r2SCAN gives Ti3NbB4 (Pm) an E_f of -0.89 eV atom⁻¹. r2SCAN+U predicts that orthorhombic RbNpO2(CO3) (Pmn2_1, orthorhombic) has an E_f of -2.52 eV atom⁻¹. r2SCAN predicts that tetragonal BaCu2GaGe (barium copper gallium germanide) (P4/nmm, tetragonal) has an E_f of -0.29 eV atom⁻¹. r2SCAN+rVV10 predicts that triclinic WTeSe3I (P-1, triclinic) has an E_f of -0.29 eV atom⁻¹. r2SCAN predicts that tetragonal AgIn3 intermetallic (P4/mmm, tetragonal) has an E_f of 0.00 eV atom⁻¹. r2SCAN gives rhombohedral LaMgPd4Zn2 intermetallic (R-3m, rhombohedral) an E_f of -0.67 eV atom⁻¹. r2SCAN predicts that orthorhombic Ti5Ni2Zn4 intermetallic (Pbam, orthorhombic) has an E_f of -0.33 eV atom⁻¹. r2SCAN gives tetragonal BaIn2Ge2 (barium indium germanide) (I4/mmm, tetragonal) an E_f of -0.40 eV atom⁻¹. r2SCAN predicts that monoclinic Cs2NaAu2 intermetallic (C2/c, monoclinic) has an E_f of -0.28 eV atom⁻¹. r2SCAN+rVV10 predicts that orthorhombic CsUTiTe5 (cesium uranium titanium telluride) (Pmma, orthorhombic) has an E_f of -1.02 eV atom⁻¹. r2SCAN+U+rVV10 predicts that monoclinic RbCuAsCl6 (C2, monoclinic) has an E_f of -1.06 eV atom⁻¹. r2SCAN predicts that rhombohedral Y3Ni7Pd2 intermetallic (R-3m, rhombohedral) has an E_f of -0.43 eV atom⁻¹. r2SCAN+rVV10 gives monoclinic AgGaP2S6 (C2, monoclinic) an E_f of -0.40 eV atom⁻¹. r2SCAN+rVV10 predicts that La6CoBr10 (P-1) has an E_f of -1.85 eV atom⁻¹. r2SCAN gives orthorhombic Y4Ni3Ir intermetallic (Pmm2, orthorhombic) an E_f of -0.51 eV atom⁻¹. r2SCAN+rVV10 predicts that K4Ce3ScS8 (R-3m) has an E_f of -2.10 eV atom⁻¹. r2SCAN predicts that cubic HfCo4Pd intermetallic (F-43m, cubic) has an E_f of -0.24 eV atom⁻¹. r2SCAN predicts that orthorhombic EuFe2B6 (europium iron boride) (Immm, orthorhombic) has an E_f of -0.39 eV atom⁻¹. r2SCAN+rVV10 predicts that hexagonal CePrH2Cl4 (P-6m2, hexagonal) has an E_f of -2.08 eV atom⁻¹. r2SCAN gives tetragonal FeNi6Cu intermetallic (P4/mmm, tetragonal) an E_f of -0.04 eV atom⁻¹. r2SCAN predicts that hexagonal Zr9Zn4O3 (zirconium zinc oxide) (P6_3/mmc, hexagonal) has an E_f of -1.27 eV atom⁻¹. r2SCAN+rVV10 predicts that orthorhombic C2H2AgN7O4 (P2_12_12_1, orthorhombic) has an E_f of 0.18 eV atom⁻¹. r2SCAN+U gives rhombohedral CsNpBr6 (cesium neptunium bromide) (R-3m, rhombohedral) an E_f of -1.51 eV atom⁻¹. r2SCAN gives rhombohedral calcium orthotellurate (Ca3TeO6) (R-3, rhombohedral) an E_f of -2.59 eV atom⁻¹.